| Crystal | Space group | System | Functional | Remark | Result |
|---|---|---|---|---|---|
| CdZn4Se4Te | Imm2, no. 44 | at 2 GPa | HSE06 | - | calculated minimum direct band gap 1.746 eV |
| epsilon-Cu3Sn | Pmmn, no. 59 | -3.6% biaxial strain in the (010) plane | TM | - | near-Fermi-level density of states (DOS, window half-width ≈ 0.2 eV) 0.241 states/eV per atom |
| tantalum nickel aluminum germanide (Ta2Ni4Al3Ge3) | I4/mmm, no. 139 | - | PBEsol | - | calculated band gap E_g 0.0 eV |
| TaCuCo4 | F-43m | - | r2SCAN | - | magnetic moment per atom 0.9 Bohr magnetons per atom |
| potassium sodium telluride (K3NaTe2) | P-4m2, no. 115 | - | r2SCAN+D4 | doubtful: it includes the strain energy of another functional's geometry | ΔH_f -1.1 eV atom⁻¹ |
| PdNi2Sn4 | R-3m | at 16 GPa | r2SCAN | - | volume strain ε_V -10.40 % |
| sodium zirconium arsenide (Na2ZrAs2) | P-3m1, no. 164 | - | HSE06 | - | calculated minimum direct band gap 0.907 eV |
| yttrium scandium indium nitride (YSc2InN4) | Cmmm, no. 65 | - | revTPSS | - | ΔH_f -1.3 eV atom⁻¹ |
| magnesium lead iodide (MgPb2I6) | C2/m, no. 12 | -3% uniaxial strain along [010] | PET-MAD-S 1.6+D3(BJ) (machine-learned potential) | - | mean atomic volume 40 Å³/atom |
| Ba-Pt-Ga compound BaPtGa | P-6m2, no. 187 | - | r2SCAN | - | electron-phonon resistivity at 300 K 43 μΩ·cm |
| Ba4TeSI2 | P2/m | - | PBEsol | - | θ_D from elastic constants 170.7 K |
| Mo-In-Zn compound MoInZn2 | P4/mmm, no. 123 | - | PBEsol | without LO-TO splitting | top zone-centre optical mode 216 1/cm |